Calculated properties

We ran HSE06 hybrid DFT on Zr incorporated on the Ta sublattice (ZrTa) in AgTaO3 (space group R-3c) (1-in-8 replacement) and found that its theoretical widest DOS gap near the Fermi level EF is 3.103 eV, its theoretical energy gap between occupied and unoccupied states is 0.000 eV and its maximum local spin moment is 0.062 Bohr magnetons. When a (001) slab of BaYBi (space group I4/mmm) (9.1 Å thick film) is calculated with r2SCAN meta-GGA, the theoretical band-gap energy is 0.00 eV. When La2MoO6 (space group I41/acd) is calculated with BEEF-vdW (remark: doubtful: it includes the strain energy of another functional's geometry), the formation energy per atom is -3.04 eV per atom. When a (110) slab of La3Cu (space group P4/mmm) (10.3 Å thick film) is calculated with optB88-vdW, the D(E) averaged from about 0.2 eV below to about 0.2 eV above EF is 1.286 states/eV per atom. We ran GGA-PBEsol on LiNbSe3 (space group R-3) and found that its formation energy per atom is -0.81 eV per atom. When a (110) slab of TiTa2 (space group I4/mmm) (11.6 Å thick film) is calculated with vdW-DF-C09, the specific surface energy is 2.66 J/m2. We ran r2SCAN+SOC on a neutral vacant Sr site (VSr) in SrZn3Ga (space group I4mm) (25-atom host supercell, chemical potentials taken from the elemental phases) (remark: doubtful: it includes the strain energy of another functional's geometry) and found that its energy of formation is 3.30 eV. We ran r2SCAN meta-GGA on LaFeSi2 (space group Cmcm) and found that its a-axis length is 4.164 angstrom, its b lattice parameter is 17.16 angstrom and its c lattice constant is 4.038 angstrom.